YGa2N3 (P-3m1, trigonal) by rSCAN => electron effective mass 0.34 mₑ
PbCdSSe (P3m1), +1% uniaxial strain along [11-20], other dimensions held by r2SCAN (remark: doubtful) => electron effective mass 0.28 mₑ
TeMoO6 (P4/mbm, tetragonal), under 10 GPa by LDA (remark: doubtful) => electron effective mass 0.16 mₑ
anatase titanium dioxide, +0.5% (110) biaxial strain by RPBE => electron effective mass 0.62 mₑ; vs measured: unstrained TiO2 (anatase, I41/amd): electron mass 1 m_e (single crystal)
Cd2HgF6 (P-3m1), +1.5% biaxial strain in the (0001) plane by LDA => electron effective mass 0.35 mₑ
YAlO3 (R32) by vdW-DF-cx => electron effective mass 0.47 mₑ
SnGe3O8 (Immm, orthorhombic), +2.4% uniaxial deformation along [010] by PBEsol => electron effective mass 0.20 mₑ
Hf2TiSiO8 (I-4m2, tetragonal), shear strain of +1.2% between the [110] and [001] directions by PBE => electron effective mass 1.70 mₑ
molybdenum diselenide, nanosheet, uniaxial strain ε_yy = +1.2%, y in-plane and ⊥ shortest lattice vector by PBEsol => electron effective mass 0.53 mₑ
CaGe6N8 (Imm2, orthorhombic) by PBE (remark: doubtful) => electron effective mass 0.72 mₑ
Ca6TiO8 (Fm-3m) by PBEsol => electron effective mass 1.30 mₑ
Mg2Cd3O5 (Imm2) by PBEsol => electron effective mass 0.17 mₑ
HfZrS4, nanosheet by PBE (remark: doubtful) => electron effective mass 0.43 mₑ
orthorhombic tridymite (silica) (C2221, orthorhombic), +1% uniaxial deformation along [100] by PBE => electron effective mass 0.56 mₑ; vs measured: SiO2 (amorphous): electron mass 0.5 m_e (film, tunnelling effective mass, thermally grown thin oxide, Fowler-Nordheim tunnelling)
Zr2GeSiO8 (P3, trigonal), +1.5% uniaxial deformation along [11-20] by PBEsol => electron effective mass 0.79 mₑ
KLaTi2O6 (Pmm2, orthorhombic) by PBE (remark: doubtful) => electron effective mass 0.97 mₑ
Al3Ta3N8 (Pm, monoclinic) by PBEsol => electron effective mass 0.96 mₑ
GaIn6P7 (R3m), -1.6% biaxial strain in the (0001) plane by r2SCAN => electron effective mass 0.11 mₑ
Mg4SnSiO8 (F-43m, cubic) by LDA => electron effective mass 0.32 mₑ
InGaAl2N4 (Pm, monoclinic) by WC => electron effective mass 0.21 mₑ
defect chalcopyrite CdGa2Te4 (I-4), -2% biaxial strain in the (100) plane by PW91 (remark: doubtful) => electron effective mass 0.12 mₑ
Ta3VO10 (Pm, monoclinic) by r2SCAN => electron effective mass 2.55 mₑ
hafnium titanate (Cm, monoclinic) by PBE (remark: doubtful) => electron effective mass 9.14 mₑ
La2ZnTiO6 (R-3) by PBEsol (remark: doubtful) => electron effective mass 1.91 mₑ
ZrTi3O8 (Pm) by PBE (remark: doubtful) => electron effective mass 1.82 mₑ
InGa4AlP6 (Cm) by PBEsol => electron effective mass 0.22 mₑ
ScBiO3 (R32, rhombohedral) by PBE => electron effective mass 2.49 mₑ
In5ScN6 (P31m, trigonal) by WC => electron effective mass 0.13 mₑ
HfSnTi2O8 (P2, monoclinic) by PBE => electron effective mass 3.86 mₑ
CdCl2, sheet by r2SCAN => electron effective mass 0.47 mₑ
Ba2TiZrO6 (P4/mmm, tetragonal) by SCAN => electron effective mass 0.66 mₑ
Al4PAs3 (Cm, monoclinic) by r2SCAN (remark: doubtful) => electron effective mass 0.37 mₑ